| compound | functional | Ta–H distance in the transition state, breaking bond [Å] | abs(ν_imag) at the TS, rigid slab [cm-1] | net QTAIM charge on the adsorbate in the transition state [e] | ZPE correction to Ea,fwd [eV] |
|---|---|---|---|---|---|
| reaction TaH(NH2)Cp2* → Ta(NH2)Cp2* + H* on N-terminated ε-TaN(10-11) | rev-vdW-DF2 | 2.27 | 642 | -0.76 | -0.04 |